In experiments on unstrained AlAs (F-43m), the longitudinal speed of sound is 5.7 km/s (approximate, derived from GaAs/AlAs superlattice line frequencies with elastic model, along growth axis, Raman folded acoustic phonons) and the Debye temperature is 416 K (single crystal). Within DFT-PBEsol, zinc blende aluminum arsenide (uniaxially strained by -1% along [111]) is found to have a longitudinal sound velocity v$_{l}$ (polycrystalline) of 5.839 km s⁻¹, a polycrystalline shear wave velocity of 3.272 km s⁻¹ and a θ$_{D}$ from elastic constants of 382.9 K.
Experimentally, SnO2 (P42/mnm) at ambient pressure has an electron mass of 0.3 m_e (density-of-states). Within revPBE+D3, rutile tin dioxide in P4$_{2}$/mnm, No. 136 (under 4 GPa) is found to have an electron effective mass of 0.15 m₀.
Measurements on unstrained AuAl2 (Fm-3m) find a band gap of 0 eV (a metal, no gap). purple plague (AuAl2) in Fm-3m (+1.6% biaxial strain in the (110) plane, other dimensions held) was studied in DFT-PBEsol, where its calculated E$_{g}$ equals 0.00 eV.
Within DFT-PBE, ZnCa$_{2}$N$_{2}$ in I4/mmm, No. 139 (-0.8% equibiaxial strain in (001)) is found to have a directionally averaged hole effective mass (harmonic mean) of 0.798 m₀, an elastic strain energy of 1.284 meV atom⁻¹ and a mean in-plane stress (negative in compression) of -1.342 GPa.